{"compound": "clean Mo(110) surface", "system": "surface Mo atom (bonded to 10 Mo, and to Ti and Cl of the adsorbate; level with the adsorbate-free surface's top heavy atom; one of 3 alike) beside the adsorbed product of the step TiCl4 → TiCl3* + Cl*, surface coverage 0.89 nm⁻²", "method": "PBEsol ΔSCF on r2SCAN+rVV10 geometries", "remark": "its lab check passed, but had no case like this; the product may have lower forms", "core-level Mo 3d5/2 binding energy (from the Fermi level, calibrated to one measured line) [eV]": 227.66, "core-level Mo 3d5/2 binding-energy shift (relative to the substrate's own line) [eV]": -0.23}